LAK ΔSCF on r2SCAN geometries predicts that the metal atom (of those within 4 Å) whose 1s level changes most at an O vacancy (charge +2) in In-Zn-O in the amorphous phase (In:Zn at. ratio 2:1) (remark: not checked against measurements; a learned potential made the glass; some sites include a lasting rearrangement of the glass) has a scatter (1σ) of the core-level In 3d binding-energy shift (over 5 sites where that is In) of 0.11 eV.
DFT-HSE06 predicts that Ru on Al's site in wurtzite AlN [P63mc] has a distance from the Ru atom to its nearest neighbour, N (charge +2) of 1.86 Å, a displacement of the Ru atom from the lattice site (charge +2) of 0.12 Å, a distance from the Ru atom to its nearest neighbour, N (charge +1) of 1.93 Å, a displacement of the Ru atom from the lattice site (charge +1) of 0.15 Å, a distance from the Ru atom to its nearest neighbour, N (charge 0) of 2.01 Å and a displacement of the Ru atom from the lattice site (charge 0) of 0.22 Å.
HSE06 on r2SCAN geometries gives a Ga atom (bonded to 4 O; 3.33 Å from the defect) at interstitial H (charge -1; as H on metal; nearest metals Ga at 1.6 Å, Ga at 2.1 Å, Zn at 3.3 Å, In at 3.3 Å and Ga at 3.3 Å) in a-InGaZnO4 (remark: such values missed their lab check; a learned potential made the glass; usually not the lowest form at this charge) a quadrupole coupling C_Q of ⁷¹Ga of 11.7 MHz.
ωB97X-D3(BJ) predicts that gaseous TaF2Cl3⁻ (doublet, anion of: trichlorodifluorotantalum) has a largest Cl-Ta-F angle of 113 degrees and a F-Ta-F angle of 135 degrees.
harmonic transition-state theory on rev-vdW-DF2 predicts that the reaction MoBr4* → MoBr3* + Br* on Mo(321) (remark: this method missed its lab check on barriers; it probably has a faster way to split; further bonds break past the saddle) has a log10 of the forward rate constant in s⁻¹ (200 °C) of 12.2, a log10 of the forward rate constant in s⁻¹ (300 °C) of 12.3, a log10 of the forward rate constant in s⁻¹ (400 °C) of 12.3, a log10 of the backward rate constant in s⁻¹ (300 °C, per site at unit coverages) of 9.5 and a log10 of the reaction probability per collision from the gas (300 °C) of 0.0.
optB88-vdW//rev-vdW-DF2 gives adsorbed AlH3 on Al-terminated Al3Ti(110) (remark: the same calculation in rev-vdW-DF2 missed its lab check) an adsorption energy (negative if bound) of -1.87 eV and a formation energy (against Al(s) and H2(g)) of -0.66 eV.
r2SCAN+rVV10 predicts that a free-standing (111) film of 5 cation layers cut from polar orthorhombic (Pca21) Hf0.5Zr0.5O2 (polar axis c, Hf and Zr in alternate planes, with 1 H2O taken up on each face per 45 Å² cell) (remark: not checked against measurements) has a mean bond length of OH bound to 1 cation (at the polarization's positive face) of 2.03 Å, a mean Bader charge of OH bound to 1 cation (at the polarization's positive face) of -0.66 e, a mean bond length of OH bound to 2 cations (at the polarization's positive face) of 2.17 Å and a mean Bader charge of OH bound to 2 cations (at the polarization's positive face) of -0.70 e.
PW6B95-D3(BJ)//ωB97X-D3(BJ) predicts that the gas-phase silylation Cu(Me-amd) + Si2H6 → Cu(SiH3) + SiH3N(C(CH3)(NCH3))(CH3) (Me-amd: N,N'-dimethylacetamidinate) (remark: not checked against measurements) has a reaction enthalpy at 298 K of -65.8 kJ/mol.
ωB97X-D3(BJ) gives the transition state of the gas-phase reaction Hf(CH3O)(MeCp)2(CH3) + SiH3NHSiH3 → Hf(N(SiH3)2)(CH3O)(MeCp)2 + CH4 (singlet path; second reactant: a molecular model of an imide bridge; surface modeled: silicon nitride) a H-C distance (forming bond) of 1.44 Å and a H-C Mayer bond order (forming bond) of 0.40.
rev-vdW-DF2 predicts that an ordered monolayer of the carboxylic acid C7H6O2 (R-COOH → RCOO* + ½ H2, R = phenyl) on clean Co(0001) (remark: this kind of calculation missed its lab check) has a packing density with the lowest energy per molecule (out of 3.17, 3.81 and 4.76) of 4.76 molecules/nm².
r2SCAN+rVV10 predicts that O2 adsorbed on α-cristobalite SiO2(101) with 4.9 F per nm² (coverage 0.61 per nm², intact) has a net Bader charge on the adsorbate of 0.00 e, a vacuum level shift on adsorption of -0.03 eV and a magnitude of the adsorbate's Hirshfeld spin moment of 1.98 μB.
r2SCAN ΔSCF on r2SCAN+rVV10 geometries gives an Al atom (in CH3Al; bonded to C, and to 4 W of the surface) of reacted AlMe3 (split into CH3Al (on W) and 2 × CH3 (on W)) on clean W(110) (coverage 0.88 per nm²) (remark: not checked against measurements; other products may be lower) a core-level Al 2p3/2 binding-energy shift (relative to Al bonded to 3 C in gaseous AlMe3, after adding the adsorbate-free surface's work function) of -2.59 eV, an initial-state part of the Al 2p3/2 shift (relative to Al bonded to 3 C in gaseous AlMe3, after adding the adsorbate-free surface's work function) of 1.07 eV and a final-state (screening) part of the Al 2p3/2 shift (relative to Al bonded to 3 C in gaseous AlMe3, after adding the adsorbate-free surface's work function) of -3.66 eV.
ωB97X-D3(BJ) predicts that gaseous Hf(NH2)4 (name: tetraamidohafnium) has a Hirshfeld charge on the Hf atom of 0.78 e and a Hirshfeld charge on each amido ligand of -0.19 e.
DFT-r2SCAN gives a vacancy of Hf in HfO2 [Pca21] (net spin 1 μB at charge -1 and 0 μB at charge -2) (remark: from an extrapolated curve; such barriers missed their lab check, and real ones can be far lower) a classical capture barrier from the configuration-coordinate curves (hole capture at charge -2) of 0.01 eV.
RPBE on rescaled r2SCAN geometries gives a substrate-free layer, 0.64 nm thick, parallel to the (0001) plane of ruthenium [No. 194] (3 atomic layers, with 7.9 Cl atoms/nm² adsorbed in an ordered layer on the top face) (remark: this method missed its lab check on elements' work functions) a work function (mean of the top and bottom faces) of 5.01 eV.
DFT (LDA) gives polar orthorhombic (Pca21) ZrO2 with Ce on 6.25% of the cation sites ((001) film at -2% biaxial strain, one quasi-random Zr30Ce2O64 cell, single domain, axis 1 the long one and 3 along the polarization as counted from fluorite) (remark: not checked against measurements) a piezoelectric constant d33,f of a clamped film (along its normal) of -3.27 pm/V.
DFT-HSE06 gives a W dopant on a Mo site (W_Mo) in 3R-molybdenum disulphide [No. 160] (with the pure elements as reservoirs) (remark: a hybrid suits this metal reservoir poorly; not checked against measurements) a formation energy with Fermi level in mid gap of 0.16 eV, a most stable charge with Fermi level in mid gap of 0.00 e and a formation energy with Fermi level at valence band top (charge 0) of 0.16 eV.
LAK on r2SCAN geometries predicts that an O atom (bonded to 2 In, 1 Ga and 1 Zn; 3.30 Å from the defect) at interstitial H (charge +1; as a hydroxyl; nearest metals Zn at 2.5 Å, In at 2.7 Å, Zn at 2.7 Å, In at 2.8 Å and Zn at 2.8 Å) in a-InGaZnO (In:Ga:Zn = 3:1:1) (remark: such values missed their lab check; a learned potential made the glass) has a quadrupole coupling C_Q of ¹⁷O of -1.49 MHz.
ωB97X-D3(BJ) predicts that the pre-reaction complex of the gas-phase protolysis MoO2Br2 + CH3OH → MoO2(CH3O)Br + HBr (singlet) has a H-Br distance (bond that the reaction forms) of 2.65 Å and a H-Br Mayer bond order (bond that the reaction forms) of 0.00.
LAK on r2SCAN geometries predicts that a Zn atom (bonded to 4 O; 3.99 Å from the defect) at an O vacancy holding one H (charge +1; as H on metal; the missing O was bonded to 2 Ga and 1 Zn; nearest metals Ga at 1.7 Å, Zn at 1.8 Å, Ga at 3.0 Å, Zn at 3.5 Å and Zn at 3.5 Å) in Ga-Zn-O in the amorphous phase (Ga:Zn at. ratio 1:5) (remark: such values missed their lab check; a learned potential made the glass; includes a lasting rearrangement of the glass) has a quadrupole coupling C_Q of ⁶⁷Zn of 16.6 MHz.
ωB97M-V//ωB97X-D3(BJ) predicts that dissociative ionization of gas-phase LuOCl by electron impact to give LuO⁺ + Cl + 2e⁻ (remark: not checked against measurements) has a thermochemical threshold energy at 0 K of 11.29 eV.
PBE0-D3(BJ)//ωB97X-D3(BJ) predicts that SiHF⁻ formation by electron attachment to gas-phase SiHF2 with loss of a neutral fluorine atom (remark: not checked against measurements) has a thermochemical threshold energy at 0 K of 4.35 eV.
DD-RSH-CAM gives F in an interstitial position (F_i) in zinc telluride (remark: a lower state may be missing; this method missed its lab check) a highest stable charge of 1 e and a lowest stable charge of -1 e.
ωB97M(2)//PBE0-D3(BJ) predicts that the gas-phase reaction GaH2(NMe2) → GaH(NMe2) + H (remark: not checked against measurements) has a bond dissociation enthalpy at 298 K of 345.4 kJ/mol.
scalar-relativistic r2SCAN gives a free pair of neutral sulfur and argon atoms (lowest electronic state found, classical scattering by the repulsive part of the potential, Ar striking S at rest, by laboratory energy) (remark: not checked against measurements) a nuclear stopping cross section (at 225 eV) of 372 eV Å², a nuclear stopping cross section (at 674 eV) of 641 eV Å², a nuclear stopping cross section (at 2246 eV) of 918 eV Å² and a nuclear stopping cross section (at 6738 eV) of 1180 eV Å².
DD-PBE0 + transition-state theory with r2SCAN prefactors predicts that V_O in a-In-Ga-Zn-O (In:Ga:Zn = 3:1:2) (168-atom sample no. 1) (remark: a learned potential made the glass; not checked against measurements; corrected for the glass's own relaxation) has a log10 of the defect's diffusivity in cm²/s (charge +2, at 100 °C) of -19.3, a log10 of the defect's diffusivity in cm²/s (charge +2, at 200 °C) of -15.4, a log10 of the defect's diffusivity in cm²/s (charge +2, at 300 °C) of -13.0 and a log10 of the defect's diffusivity in cm²/s (charge +2, at 400 °C) of -11.2.
DFT-PBEsol gives a 5-atom Cu cluster on TiN(111), with a full layer of F in the places of the next N (lowest form found, unreacted with the surface) (remark: the same calculation in r2SCAN+rVV10 missed its lab check; a cluster changed between flat and heaped in this method; an idealized termination; the flat form isn't level) a binding energy per atom against isolated adatoms (positive if bound) of 1.94 eV, an energy to detach one atom as an isolated adatom of 2.52 eV, an energy per atom relative to the bulk metal of 2.07 eV, a binding energy per atom against free atoms (positive if bound) of 2.01 eV and an energy to split into adsorbed clusters of 3 and 2 atoms of 2.44 eV.
PBEsol (partly with r2SCAN force constants) + T-matrix predicts that a F dopant on a P site (F_P) in zinc-blende boron phosphide (neutral, F relaxed off the site) (remark: not checked against measurements; from a small supercell, whose images affect the defect strongly) has a resonant phonon-scattering frequency of 4.2 THz.
DFT-PBEsol predicts that Nb/N co-substituted tetragonal HfO2 of space group P42/nmc, with Nb on 6.25% of cation sites and N on 3.12% of anion sites (stress-free, one quasi-random Hf30Nb2O62N2 cell) (remark: the same calculation in r2SCAN+rVV10 missed its lab check; the tetragonal cell is distorted, and is tetragonal only on average; the cell is held, and may deform if free; functionals disagree widely) has a mean static permittivity (at fixed strain) of 33.3, a lowest principal static permittivity (at fixed strain) of 20.4, a middle principal static permittivity (at fixed strain) of 32.4 and a highest principal static permittivity (at fixed strain) of 47.1.
r2SCAN+rVV10 gives Mn single atom on a free-standing 1H-MoSe2 monolayer with a single O-for-Se substitution in the top Se layer (where it lands from above, in a periodic sheet of 81 atoms) a highest filled level relative to the vacuum (on the atom's side) of -4.23 eV and a lowest empty level relative to the vacuum (on the atom's side) of -3.99 eV.
DFT-HSE06 gives an N dangling bond (backed by three Ga) with added H near the interface of Al2O3 on Al0.25Ga0.75N(0001) (1.2 Å into the Al0.25Ga0.75N from interface 2, the N face, (000-1), of Al0.25Ga0.75N against Al2O3) (remark: one site in one model; a lower structure may be missing; not checked against measurements) a passivation reaction energy (negative if exothermic) exchanging atoms with H2 molecules (Fermi level at mid-gap of Al0.25Ga0.75N) of -2.22 eV.
HSE06 on r2SCAN geometries gives an O atom (bonded to 1 Ga and 3 Zn at 1.87 to 2.00 Å) in a-InGaZnO (In:Ga:Zn = 1:3:6) (defect-free, quenched sample 3) (remark: such values missed their lab check; a learned potential made the glass) a quadrupole coupling C_Q of ¹⁷O of 1.49 MHz.